NbAl3 in I4/mmm, sulfur trapped by the aluminum vacancy, energetically preferred site on the aluminum sublattice, sulfur adjacent to 4 Nb and 8 Al / r²SCAN+rVV10 on rescaled r²SCAN geometries (remark: not checked against measurements) / ZPE-uncorrected E_bind(S_i–vacancy) with attraction taken as positive: 4.58 eV / vacancy trap binding energy for the sulfur interstitial (attraction positive, r2SCAN ZPVE included): 4.62 eV
IrSi in Pnma, sulfur trapped by the silicon vacancy, 6 Ir and 2 Si around the sulfur atom / RPBE on rescaled r²SCAN geometries (remark: not checked against measurements) / ZPE-uncorrected E_bind(S_i–vacancy) with attraction taken as positive: 4.12 eV / vacancy trap binding energy for the sulfur interstitial (attraction positive, r2SCAN ZPVE included): 4.15 eV
Ru2Al3 in I4/mmm, sulfur trapped by the ruthenium vacancy, S coordinated by 4 Ru and 5 Al, one Al displaced from its lattice site onto the Ru sublattice / DFT-r2SCAN (remark: not checked against measurements) / ZPE-uncorrected E_bind(S_i–vacancy) with attraction taken as positive: 3.28 eV / interstitial S–vacancy binding energy including zero-point energy (positive = attractive): 3.30 eV